Computed values

[DFT-LDA] RbKCl2 (P4/mmm, #123): heat of formation = -2.1 eV per atom
[DFT (PBE)] PtNiGeSi (Pmc2_1, #26): heat of formation = -0.5 eV per atom
[revPBE] WMoS2O2, sheet: heat of formation = -1.3 eV per atom
[r2SCAN+SOC] TlGaTeS (R3m, #160) (remark: doubtful: it includes the strain energy of another functional's geometry): heat of formation = -0.3 eV per atom
[DFT (PBEsol)] WGeSi (I4mm, #107): heat of formation = -0.2 eV per atom
[DFT (PBE)] SnGeSb2Te3Se2 (Cm, #8): heat of formation = -0.2 eV per atom
[PET-OMat-S (machine-learned potential)] Ni2InSb (Pmn2_1, #31) (remark: doubtful: it relaxed to a cell whose proportions differ from the given one's by over 8%): heat of formation = -0.1 eV per atom
[DFT (r2SCAN)] Al5InTe3Se3, two-dimensional crystal: heat of formation = -0.6 eV per atom
[DFT-LDA] NaLaZnCd3P4 (Pm, #6) (remark: doubtful: it includes the strain energy of another functional's geometry): heat of formation = -0.5 eV per atom
[DFT (r2SCAN)] Sn2Si3Ge5 (C2, #5): heat of formation = 0.0 eV per atom
[PBE+D3(BJ)] VTeSe (P3m1), sheet, 1 layer: heat of formation = -0.4 eV per atom
[DFT (PBEsol)] Sn2Pb2Si4C5Ge3 (Pm, #6): heat of formation = 0.6 eV per atom
[DFT (r2SCAN)] In2Al2P3As (Cm, #8): heat of formation = -0.5 eV per atom
[DFT (r2SCAN)] CoMnCTe (Pmn21) (remark: doubtful: it includes the strain energy of another functional's geometry): heat of formation = 0.2 eV per atom
[DFT (PBE)] MnCoP (P-62m, #189): heat of formation = -0.6 eV per atom
[PW91] Cs2PdHgICl5 (I4mm): heat of formation = -1.3 eV per atom